At the PBE level, monoclinic Be₃Zn₃S₄Se₂ [Cm, No. 8] (uniaxially strained by +1% along [001], zero transverse strain) shows a m_h* (harmonic average over directions) of 0.425 m_0, a strain-induced change in total energy of 0.721 meV per atom and a uniaxial stress (tension positive) of 1.429 GPa.
According to PBEsol, MgZnO2 [R-3m] has a relative energy E_rel (reference: Pc structure) of -0.98 meV per atom.